Simulation summary

With r²SCAN ΔSCF on r²SCAN+rVV10 geometries, we obtain for a surface Hf atom (bonded to 6 O, and to Cl of the adsorbate; 1.4 Å below the adsorbate-free surface's top heavy atom; one of 3 alike) beside the adsorbed product of the step HfCl4 → HfCl3* + Cl* on bare (-111) surface of monoclinic HfO₂ (θ = 0.76 nm⁻²) (remark: its lab check passed, but had no case like this; its calibration, in a metal, may not carry over; the product may have lower forms; less sure for a transition metal in a compound) a Hf 4f7/2 core-electron binding energy (CEBE) from the adsorbate-free substrate's vacuum level on a scale anchored to one measured line of 21.66 eV.